{"compound": "ScCo₆Ge₆(11-20)", "space_group": "P6/mmm, #191", "method": "r2SCAN", "surface energy per unit area [J/m2]": 1.60}
{"compound": "tavorite Fe(SO₄)F", "space_group": "C2/c, #15", "method": "Boltzmann equation in r²SCAN+U", "remark": "without scattering by spins", "ratio of κph along the most conductive direction to that along the least conductive (300 K, Boltzmann equation, r²SCAN+U)": 2.69, "lowest directional κL at 300 K (r2SCAN+U, phonon BTE) [W/m-K]": 1.98, "mean phonon thermal conductivity κph at 300 K calculated using r2SCAN with a Hubbard U correction [W/m-K]": 3.87}
{"compound": "Co2Be3", "space_group": "Cmcm", "method": "r2SCAN", "maximum magnetic moment on an individual atom [Bohr magnetons]": 1.44, "μ_0M_s [T]": 0.00, "magnitude of the spin polarisation P at the Fermi energy [%]": 0.00}
{"compound": "MgRuSn4", "space_group": "I4/mcm", "method": "PBEsol", "mass per unit volume [g/cm^3]": 7.81, "energy relative to competing phases [meV atom⁻¹]": -54, "total density of states (TDOS) at EF [per eV per atom]": 0.25}
{"compound": "AgHg₂GaS₄", "space_group": "I-42m, #121", "method": "HSE06, of the electrons alone, at long wavelengths", "birefringence Δn": 0.025, "optical index n": 2.590}
{"compound": "RbCuZrTe₃", "space_group": "Cmcm, #63", "method": "HSE06", "remark": "without spin-orbit coupling", "calculated VBM–CBM gap [eV]": 0.24}
{"compound": "LaCrO₄Cl", "space_group": "P2₁/c, #14", "method": "r²SCAN+U with independent particles and r²SCAN+U's gap, at long wavelengths", "long-wavelength birefringence in the independent-particle approximation": 0.083, "index of refraction n(λ → ∞) at the independent-particle level": 2.20}
{"compound": "La₃Au₃Sb₄", "space_group": "I-43d, #220", "method": "AMSET without the carriers' screening of phonons (r²SCAN's bands fitted to HSE06's, with spin-orbit coupling)", "ratio of POP to total scattering rate for electrons in the pristine crystal at T = 600 K [%]": 97, "AMSET n-type PF_best/PF_worst at 600 K and the optimal doping for the best axis": 1.0, "peak n-type thermoelectric power factor S²σ at 600 K along the most favorable axis, from AMSET [μW/(cm K²)]": 68.5, "σ (AMSET, ne = 10¹⁹ cm⁻³, T = 600 K) [S/cm]": 258, "electron drift mobility μ computed using AMSET at a carrier density of 10¹⁹ cm⁻³ and 600 K [cm²/(V s)]": 161}
{"compound": "sinoite (Si₂ON₂)", "method": "BSE on r²SCAN", "X-ray linear dichroism (XLD) at the nitrogen K edge [Mb]": 2.92, "BSE core-exciton binding energy of the first N K-edge peak [eV]": 0.0}
{"compound": "Fe₈Ni(101)", "space_group": "I4/mmm, #139", "method": "r2SCAN", "E_vac − EF [eV]": 4.00}
{"compound": "Mg3NiO4", "space_group": "Pm-3m", "method": "r²SCAN+U, from the elastic constants", "polycrystalline P-wave velocity VP [km/s]": 8.89, "S-wave velocity VS of the polycrystalline aggregate [km/s]": 5.42, "θD from the elastic constants Cij [K]": 848}
{"compound": "RbCuO₂", "space_group": "Cmcm, #63", "method": "r²SCANh", "calculated minimum vertical gap between the valence and conduction bands [eV]": 2.88, "calculated energy gap including spin-orbit interaction [eV]": 2.45, "mass per unit volume [g/cm^3]": 3.90, "energy relative to competing phases [meV atom⁻¹]": -54}
{"compound": "CuSc₂Se₄", "space_group": "Fd-3m, #227", "method": "HSE06", "calculated VBM–CBM gap [eV]": 0.00}
{"compound": "HgSnAs₂", "space_group": "I-42d, #122", "method": "r²SCAN+rVV10", "mass per unit volume [g/cm^3]": 6.93, "energy relative to competing phases [meV atom⁻¹]": 16, "cohesive energy Ec [eV/atom]": 2.60, "total density of states (TDOS) at EF [per eV per atom]": 0.01}
{"compound": "Ag6CdGa", "space_group": "P4/mmm", "method": "r2SCAN", "modulus of rigidity [GPa]": 22, "Young's modulus of elasticity [GPa]": 62}
{"compound": "MgPo", "space_group": "F-43m, #216", "method": "G0W0 from r²SCAN", "G0W0 onset of fast impact ionisation for electrons [eV]": 7.05, "one-shot GW band gap adopted for the impact-ionization rate calculation [eV]": 2.51, "onset energy of fast impact ionization for holes (G0W0) [eV]": 11.8, "G0W0 electron lifetime at 15 eV above the CBM [fs]": 0.53}
{"compound": "Au₅ZnGa", "space_group": "Cmcm, #63", "method": "r2SCAN", "formation energy [eV/atom]": -0.13}
{"compound": "shandite Ni₃Sn₂S₂", "method": "r²SCAN+rVV10", "K0 [GPa]": 89}
{"compound": "Ni5Ge3", "space_group": "C2/c", "method": "r2SCAN", "formation energy [eV/atom]": -0.27}
{"compound": "K₃In₄Bi₄(121)", "space_group": "Immm, #71", "method": "r²SCAN+rVV10", "remark": "perhaps lowered by a distortion", "surface energy per unit area [J/m2]": 0.36}
{"compound": "Sc₂Ni₃Be", "space_group": "R-3m, #166", "method": "r2SCAN", "mass per unit volume [g/cm^3]": 5.81, "energy relative to competing phases [meV atom⁻¹]": 17, "cohesive energy Ec [eV/atom]": 4.76, "total density of states (TDOS) at EF [per eV per atom]": 0.55}
{"compound": "Rb2Bi4Se7", "space_group": "P21/m", "method": "Meep, on r²SCAN+rVV10 with the gap of HSE06", "WGP ER (λ = 193 nm) [dB]": 3.5, "WGP transmission T (λ = 193 nm) [%]": 16}
{"compound": "SmInS₃", "space_group": "Pnma, #62", "method": "r²SCAN+rVV10", "mass per unit volume [g/cm^3]": 5.75, "energy relative to competing phases [meV atom⁻¹]": 58, "observed": "SmInS3 (orthorhombic, Pbam): density 5.04 g/cm³ (X-ray density)"}
{"compound": "Sb2OSe2", "space_group": "P4/nmm", "system": "(001) surface", "method": "r²SCAN+rVV10", "E_vac − EF [eV]": 4.47}